Calculations on Ho6WO12 (R-3) with r²SCAN yield a maximum directional lattice thermal conductivity at 300 K from the Boltzmann transport equation with r2SCAN of 5.10 W m-1 K-1.